Crystal; System; Method; Remark; ΔE_des (gaseous product) [eV]
OH-terminated α-cristobalite SiO2(101) with 4.9 OH nm⁻² as single silanols; "reaction O-AlMe2* + H2 → O-AlHMe* + CH4 (co-reactant's ligand exchange; following O-H* + AlMe3 → O-AlMe2* + CH4; the grafted Al is bonded to one O and one OH of the surface), 1.63 nm² supercell"; HSE06-D3(BJ)//r²SCAN+rVV10; "not checked against measurements; includes a rearrangement after desorption"; -0.48